DFT results

Formula  Symmetry  System  Method  Remark  Result
Sr₂RuSnO₆  I4/m  +1.6% uniaxial strain along [001]  PBE  -  average DOS within approximately ±0.2 eV of the Fermi level 0.517 states/eV per atom; spin polarization ratio near the Fermi energy -99.89 %; highest spin magnetic moment among all atomic sites 1.071 μ_B
La₃ScAl₂O₉  P4/mmm  -  PBE  -  mean atomic volume 11.9 Å³/atom
Ta₄GeC₃  P-43m  -  LDA  -  lowest q = 0 optical phonon frequency ν_opt (minus sign if imaginary) 96.38 cm^-1
ordered Ge₀.₅Si₀.₅O₂  C2  -  PBE  -  calculated smallest direct gap 4.042 eV
B₄N₃P  Imm2  -  GFN1-xTB (tight binding)  -  calculated energy gap 0.50 eV
Y₂MnFeO₆  Fm-3m  -  PBEsol  -  magnetic moment 0.70 μ_B/atom
3R-MoSSe  R3m  -  LAK  doubtful: it includes the strain energy of another functional's geometry  E_f -0.79 eV/atom
GaAl2As2P  P3m1  -  LDA  -  incompressibility 79 GPa